We ran hybrid DFT (HSE06) on the (010) surface of CaMn2Bi2 (P21/m) (8.1 Å film) (remark: not the ground state) and found that its calculated band gap is 0.00 eV.